* spinel magnesium orthosilicate, -1.2% equibiaxial strain in (001): r2SCAN density ρ 3.625 g/cm3, ⟨dNN⟩ 1.767 Å, minimum first-shell distance around Mg 2.039 Å, first-shell Mg bond distance (max.) 2.075 Å, relative change in the (001) interplanar spacing 0.816 %; vs lab value: unstrained Mg2SiO4 (spinel, Fd-3m): density 3.56 g/cm³ (298 K)
* SrMgIrGa [R3m], cell parameters taken from SrMgNiGa: HSE06 (remark: doubtful) avg. Fermi velocity vF 5.209 10⁵ m/s
* Cs2CdZn2O4 [C2/m]: MACE-MPA-0+D3(BJ) (machine-learned potential) arithmetic mean of the Voigt and Reuss shear moduli 14.73 GPa, polycrystalline Young's modulus (Hill) 40.03 GPa, maximum zone-centre vibrational frequency of the computational cell 438.7 cm-1, Hill-averaged Poisson ratio 0.359, polycrystalline longitudinal sound velocity 3.337 km/s, isotropic aggregate VS 1.567 km/s
* TiGeO4 [P21212]: PBEsol E_form -2.40 eV per atom
* AgCuZnGeS4 [I-4]: r2SCAN wavenumber of the lowest-lying optical phonon at the Brillouin zone centre (negative if imaginary) 57.82 cm-1
* CaAlAg4 [F-43m]: r²SCAN-L computed band gap 0.00 eV
* BiGaO3 [Pcca], +2.4% uniaxial strain along [001], other dimensions held: r2SCAN ⟨dNN⟩ 1.923 Å, minimum first-shell distance around Ga 1.856 Å, first-shell Ga bond distance (max.) 1.872 Å
* YSbO4 [I41/a]: r²SCAN+D3(BJ) average volume per atom 12.4 Å³/atom
* La2Ru2Zn [Immm]: MACE-MPA-0 (machine-learned potential) wavenumber of the lowest-lying optical phonon at the Brillouin zone centre (negative if imaginary) 24.76 cm-1
* hexagonal magnesium diboride, uniaxial [11-20] strain of +1.5%: r2SCAN unit-cell edge length c 3.514 Å, density ρ 2.630 g/cm3, ⟨dNN⟩ 2.011 Å, minimum first-shell distance around Mg 2.491 Å, first-shell Mg bond distance (max.) 2.509 Å, mean transverse normal strain -0.132 %; vs lab value: unstrained MgB2 (P6/mmm): a = 3.08, c = 3.52 Å, density 2.57 g/cm³
* iron monosilicide [P63/mmc]: r2SCAN electronic density of states near the Fermi level (within about 0.2 eV) 0.722 states/eV per atom, avg. Fermi velocity vF 3.793 10⁵ m/s, spin polarisation near the Fermi level -50.55 %, maximum local spin moment 2.215 μ_B, energy relative to the CsCl-type phase 645.0 meV atom⁻¹
* BaZnCdO3 [Imm2]: r²SCAN+D3(BJ)-ATM maximum zone-centre vibrational frequency of the computational cell 557.6 cm-1, ΔE_mix vs. Immm BaZn2O3 and Immm BaCd2O3 25.44 meV atom⁻¹
* TaVMoS6 [P3m1]: r²SCAN+D3(BJ) (remark: doubtful; without LO-TO splitting) ω_max(Γ) 459 cm-1
* NbNi6Ga [P-6m2]: r²SCAN+rVV10 (remark: doubtful: it includes the strain energy of another functional's geometry) E_form -0.24 eV per atom
* Sc3InGa2N6 [Pmmm], cell parameters taken from Sc3InAl2N6: HSE06 computed band gap 1.55 eV
* Pd4CuGaAs [P4/mmm]: HISS+SOC computed band gap 0.00 eV
* TaNbInC [P-6m2]: HSE03 average volume per atom 15.6 Å³/atom
* TaSn3S5Se3 [Pm]: r²SCAN+rVV10 average volume per atom 24.0 Å³/atom
* SrNi2Cu3 [P6/mmm]: HISS computed band gap 0.00 eV
* AcCuOTe [P4/nmm], +2% equibiaxial strain in (001): PBEsol average volume per atom 21.1 Å³/atom
* ZnScAlSe3Te [P1], cell parameters taken from ZnGaAlSe3Te: PBEsol ε(0) 11.0
* MgAgGaSe3 [Cm]: HISS computed band gap 1.66 eV
* Au2Al [Cmc21]: PBEsol E_form -0.34 eV per atom; vs lab value: Au2Al (γ): formation enthalpy -104.7 kJ/mol
* Zr2N [P42/mnm]: OFR2 average volume per atom 15.9 Å³/atom
* MgZnSi2Sb3P [P1], -0.8% uniaxial strain along [001]: HSE06 lattice parameter a 6.005 Å, unit-cell edge length b 6.100 Å, unit-cell edge length c 7.057 Å, density ρ 4.295 g/cm3, ⟨dNN⟩ 2.436 Å, minimum first-shell distance around Si 2.272 Å
* SrInN [P4/nmm]: HSE06 wavenumber of the lowest-lying optical phonon at the Brillouin zone centre (negative if imaginary) 83.71 cm-1
* Ba2TiSnS6 [Fm-3m]: MACE-MPA-0 (machine-learned potential) polycrystalline longitudinal sound velocity 4.926 km/s, isotropic aggregate VS 2.634 km/s, Debye temperature derived from elastic moduli 303.6 K
* ZrSn2S6 [R-3]: rVV10 computed band gap 0.24 eV
* barium metatantalate [C2/m]: PBEsol ε(0) 14.2; vs lab value: BaTa2O6 (phase not stated): static permittivity 22 (film)
* ordered Rb0.5Li0.5Br [Immm]: vdW-DF2 (remark: doubtful) direction-averaged hole mass mh (harmonic mean) 1.276 m_e
* SiGe4C [P3m1], uniaxial [1-100] strain of +2.25%: LDA+SOC electronic density of states near the Fermi level (within about 0.2 eV) 0.085 states/eV per atom
* ordered Cs0.75Rb0.25CaAs0.5Sb0.5 [I4mm]: LDA average electron effective mass 0.25 m_e